- LuTiO3 in Pnma, orthorhombic: hybrid DFT (HSE06) magnitude of the largest Ti magnetic moment within atomic spheres 0.68 μ_B
- Sr2TaIr4Ge3 in P-4m2: DFT (r2SCAN) volume-normalized absorption cross section of a small nanosphere in water (400–700 nm) 14 μm²/μm³, volume-normalized absorption cross section of a small nanosphere in water (700–1350 nm) 5.1 μm²/μm³
- Fr3Ni2O4 in P21/m: r²SCAN+U theoretical E_g (direct) 1.06 eV, theoretical band-gap energy (incl. SOC) 0.96 eV
- Ca2FeN2 in Pnma, orthorhombic: DFT (r2SCAN) mean Bader charge on calcium atoms 1.41 e, mean Bader charge on iron atoms 0.66 e, mean Bader charge on nitrogen atoms -1.74 e